At the r²SCAN level, LiCuAsO4 [Imma] shows a computed band gap E_g of 0.93 eV.
According to HSE, TlRhSn2S6 [P-31m] has a computed E_g (direct) of 2.19 eV.
According to HSE, SrAuCl [Pnma] has a computed band gap E_g of 1.45 eV.
According to HSEsol, LiAlPo2 [I-42d] has a computed E_g (direct) of 2.04 eV, a density ρ of 5.84 g/cm3 and a signed distance to the hull of all other phases (positive above) of -26 meV per atom.
According to GGA-PBE, HfTi3Mo2 [Imm2] has a bulk modulus B_0 of 145 GPa.
According to GGA-PBE, TmAuIn [P-62m] has a formation enthalpy of -0.74 eV atom⁻¹.
At the r²SCAN level, sodium pyrosilicate [P1] shows a net spin moment of 0.00 μ_B/atom.
According to r²SCAN, CeOs5B3 [Pm] has a density ρ of 15.71 g/cm3, a signed distance to the hull of all other phases (positive above) of 244 meV per atom, a cohesive energy E_c of 7.15 eV atom⁻¹ and a N(E_F) of 0.67 per eV per atom.
At the HSE level, Cu3NbTe2Se2 [Cmm2] shows a computed E_g (direct) of 2.19 eV.
According to r2SCAN+rVV10, Cs3NbO4 [Imm2] has a formation enthalpy of -2.39 eV atom⁻¹.
At the r²SCAN level, V2RhB2 [Cmmm] shows an elastic shear modulus of 162 GPa and a Young's modulus of elasticity of 405 GPa.
At the r²SCAN level, Gd2CH2 [P-3m1] shows a net spin moment of 2.80 μ_B/atom.
According to r²SCAN, LiLa(CN2)2 [I4/mcm] has a net spin moment of 0.00 μ_B/atom.
According to r2SCAN+U, Sr3Fe2O6 [Imm2] (remark: the magnetic order is undecided) has a net spin moment of 0.73 μ_B/atom.
According to GGA-PBEsol, antiperovskite Sm3SnN has a PBEsol bandgap without the f bands for the valence state in the Hubbard-I approximation of 0.0 eV.
At the r²SCAN level, LuMgTl [P-62m] shows a bulk modulus B_0 of 63 GPa.
According to G0W0 with the Wannier-Mott model (from r2SCAN), Ca2PN3 [Cmce] has a lowest zero-momentum exciton energy E_X (G0W0/BSE) of 4.44 eV.
At the r²SCAN level, rock-salt lithium hydride shows a net spin moment of 0.00 μ_B/atom.
At the GGA-PBE level, ordered Cs0.25Rb0.75Au [Pm-3m] shows a density ρ of 5.21 g/cm3, a signed distance to the hull of all other phases (positive above) of 14 meV per atom and a cohesive energy E_c of 2.17 eV atom⁻¹.
Experiment gives AgBiSe2 (P-3m1) a density of 7.95 g/cm³ (300 K, X-ray density). At the HSE level, rhombohedral silver bismuth selenide shows a computed E_g (direct) of 1.44 eV and a density ρ of 7.91 g/cm3.
At the r2SCAN+U level, MnFeF8 [C2/m] shows a net spin moment of 0.00 μ_B/atom.
According to r²SCAN, olivine-type Mn2GeSe4 has a computed E_g (direct) of 0.65 eV.
According to r²SCAN, Na4MnOF4 [P4/nmm] has a net spin moment of 0.00 μ_B/atom.
According to GGA-PBEsol, TlIn3Se4 [P4/nbm] has a density ρ of 6.69 g/cm3 and a N(E_F) of 0.01 per eV per atom.
At the r²SCAN level, I-copper tungsten sulfide [I-42m] (remark: the crystal is unstable) shows an energy release (−ΔE) on reactive uptake of O2 of 4.39 eV per molecule.
At the DD-r2SCANH level, MgSiO2(OH)2 [P21/c] shows a computed band gap E_g of 9.24 eV.
According to GGA-PBE, InZrF5 [P4mm] has a density ρ of 3.22 g/cm3, a signed distance to the hull of all other phases (positive above) of -28 meV per atom and a cohesive energy E_c of 5.19 eV atom⁻¹.
At the r2SCAN+rVV10 level, LaTh2PS4 [Pna21] shows a density ρ of 6.63 g/cm3 and a cohesive energy E_c of 6.30 eV atom⁻¹.
According to r²SCAN, Cd2GaSi2As5 [C2] has a density ρ of 5.07 g/cm3, a signed distance to the hull of all other phases (positive above) of 27 meV per atom and a cohesive energy E_c of 3.09 eV atom⁻¹.
At the r²SCAN level, Ti4WMoGa2 [P4/mmm] shows a cell volume per atom of 15.6 Å^3/atom.
According to r²SCAN, Ca2PbIrO6 [P21] has a formation enthalpy of -1.94 eV atom⁻¹.
According to DD-r2SCANH with spin-orbit coupling, SrScF5 [C2/c] has a computed band gap E_g of 12.78 eV.